- FrMo(SO4)2 in P-3: r2SCAN+U molybdenum site moment 1.81 μ_B
- rhombohedral CuMgIn4S8 in R3m, no. 160: r²SCAN copper site moment 0.34 μ_B
- tetragonal Sc5Ga2Te in I4/mcm, no. 140: r²SCAN gallium site moment -0.03 μ_B
- KSr2PuO6 in P21/c: r2SCAN+U plutonium site moment 1.24 μ_B
- tetragonal LaTiGe in I4/mmm, no. 139: r²SCAN lanthanum site moment 0.26 μ_B, titanium site moment 1.04 μ_B, germanium site moment -0.09 μ_B
- tetragonal (NH4)2CuCl4·2H2O in P42/mnm, no. 136: r2SCAN+rVV10 copper site moment 0.68 μ_B
- MnNi5Pt6 in Cmmm: r²SCAN manganese site moment 3.91 μ_B
- orthorhombic Sr3PuN4 in Fmm2, no. 42: r²SCAN plutonium site moment 2.10 μ_B
- tetragonal NaPuMo2O8 in I-4, no. 82: r²SCAN plutonium site moment 4.42 μ_B
- monoclinic LiEuSiO4 in P21/c, no. 14: r²SCAN europium site moment 5.96 μ_B
- triclinic K2UCl6 in P-1, no. 2: r2SCAN+U uranium site moment 1.88 μ_B
- NaAm3I8 in R-3m: r2SCAN+rVV10 americium site moment 6.48 μ_B